| Formula | Space group | System | Method | Remark | E_b(solute–vacancy), with E_b > 0 for attraction [eV] |
|---|---|---|---|---|---|
| NbAl3 | I4/mmm | Ir migration by the vacancy mechanism, on Al's site, paired with a vacancy of Al | optB86b-vdW on r2SCAN geometries | not checked against measurements | -0.21 |
| TiSi2 | Fddd | K migration by the vacancy mechanism, on Si's site, paired with a vacancy of Si, axes a < b < c | RPBE on r2SCAN geometries | not checked against measurements | 1.63 |
| RuSi | #221 | vacancy-mediated migration of Sc, on Si's site, paired with a vacancy of Si | RPBE on r2SCAN geometries | not checked against measurements | 0.03 |
| RuTi | #221 | vacancy-mediated migration of Fe, on Ti's site, paired with a vacancy of Ti | PBEsol on r2SCAN geometries | not checked against measurements | -0.18 |
| NbB2 | #191 | vacancy-mediated migration of Mn, on Nb's site, paired with a vacancy of Nb | DFT-r2SCAN | not checked against measurements; the ideal crystal is unstable in this method | 0.02 |
| VN | #187 | vacancy-mediated migration of Sn, on V's site, paired with a vacancy of V | PBEsol on r2SCAN geometries | not checked against measurements; a structure wasn't relaxed in its final electronic state | 0.67 |
| TaN | #187 | vacancy-mediated migration of Hf, on Ta's site, paired with a vacancy of Ta | RPBE on r2SCAN geometries | not checked against measurements | 0.27 |
| IrO2 | #136 | vacancy-mediated migration of Zn, on Ir's site, paired with a vacancy of Ir | PBEsol on r2SCAN geometries | not checked against measurements; a structure wasn't relaxed in its final electronic state | 0.01 |
| Mo3Al | #223 | vacancy-mediated migration of In, on Mo's site, paired with a vacancy of Mo | PBEsol on r2SCAN geometries | not checked against measurements | 1.64 |
| Ru2Al3 | I4/mmm | Ca migration by the vacancy mechanism, on Ru's site, paired with a vacancy of Ru | optB86b-vdW on r2SCAN geometries | not checked against measurements | 1.29 |
| RhSi | #62 | vacancy-mediated migration of Ag, on Si's site, paired with a vacancy of Si, axes b < a < c | optB86b-vdW on r2SCAN geometries | not checked against measurements | 0.44 |
| CoSi2 | #225 | vacancy-mediated migration of Rh, starting from Rh on Si's site and a vacancy of Si, whose lowest pair has Rh moved to Co's site | RPBE on r2SCAN geometries | not checked against measurements; the host rearranges differently round the pair and the lone vacancy | 0.70 |